DFT results

DFT-LDA run on Ge3Si13 (space group Pm) finished: calculated widest gap near the Fermi level = 0.473 eV, calculated gap between filled and empty levels = 0.473 eV
DFT-LDA run on stishovite (SiO2) (space group #136), (001) slab, 6.7 Å film finished: electron affinity = 4.48 eV [expt.: SiO2 (amorphous): electron affinity = 0.9 eV (300 K, approximate)]
DFT (PBE) run on TaNb3P4 (space group P1), neutral Nb vacancy (site 1 of 3), 24-atom cell, from the pure elements (remark: doubtful: it includes the strain energy of another functional's geometry) finished: defect formation energy = 4.46 eV
DFT-LDA run on Na3Bi, (10-10)-oriented film, about 9 Å thick finished: work function = 2.84 eV
TASK run on BiSb3Se2Te4 (space group #6) finished: hole mass (harmonic mean over directions) = 0.580 m_e
MACE-MPA-0 (machine-learned potential) run on MgCdZn4O6 (space group #8) finished: shear modulus (Hill average) = 34.18 GPa, Young's modulus (Hill average) = 93.36 GPa, Poisson's ratio (Hill average) = 0.366, longitudinal speed of sound in a polycrystal = 5.543 km/s, transverse speed of sound in a polycrystal = 2.551 km/s, elastic Debye temperature = 363.7 K
DFT (PBE) run on Al3Sc4N7 (space group #12) finished: energy of formation = -1.52 eV per atom
MACE-MPA-0 (machine-learned potential) run on cubic BaSnO3 finished: shear modulus (Hill average) = 83.00 GPa, Young's modulus (Hill average) = 206.1 GPa, elastic constant C11 = 246.7 GPa, elastic constant C12 = 76.05 GPa, elastic constant C44 = 81.51 GPa [expt.: shear modulus = 99.9 GPa (ceramic, 298 K, 95% dense), Young's modulus = 244 GPa (cubic, ceramic, 298 K, about 95% dense)]
HSE06@PBE run on fergusonite YNbO4, (010) slab, 16.4 Å film finished: electron affinity = 3.00 eV
PET-OMAD-S (machine-learned potential) run on Pt2CdSn (space group #187) finished: bulk modulus = 125 GPa
DFT (PBEsol) run on Al2PAs (space group #156) finished: volume = 21.6 Å³ per atom
DFT (PBEsol) run on ScAlN2 (space group #166) finished: calculated widest gap near the Fermi level = 0.649 eV, calculated gap between filled and empty levels = 0.649 eV
AM05 run on Sr6GaN5 (space group #193) (remark: doubtful: it includes the strain energy of another functional's geometry) finished: energy of formation = -0.84 eV per atom
DFT-LDA run on TiAlO3 (space group #161), (11-20) slab, 7.4 Å film finished: mean distance to the nearest neighbour = 1.846 Å, distance between the film's outermost nuclei = 6.617 Å, shortest distance between two atoms = 1.772 Å
DFT (PBEsol) run on Mg4ZnO5 (space group Immm), (010) surface, 4.2 Å film finished: mean distance to the nearest neighbour = 2.105 Å, distance between the film's outermost nuclei = 2.291 Å, shortest distance between two atoms = 2.100 Å
PET-OMat-S (machine-learned potential) run on IrNi2Cu (space group #47) finished: shear modulus (Hill average) = 87.94 GPa, Young's modulus (Hill average) = 230.4 GPa, Poisson's ratio (Hill average) = 0.310, longitudinal speed of sound in a polycrystal = 4.992 km/s, transverse speed of sound in a polycrystal = 2.619 km/s, elastic Debye temperature = 380.1 K